We ran HSE06 on Mn2IrRh2PtAl2 (P-4m2) (100% unlike-species pairs, P-4m2 ordering) and found that its DOS within ~0.4 eV of E_F is 0.144 states/eV per atom, its spin polarization P close to the Fermi level is 23.26 % and its highest spin moment of any atom is 4.184 μB.
We ran r2SCAN+rVV10 on Ag2MoBr6 (R-3) and found that its DOS within ~0.2 eV of E_F is 0.555 states/eV per atom, its spin polarization P close to the Fermi level is 96.25 % and its highest spin moment of any atom is 2.076 μB.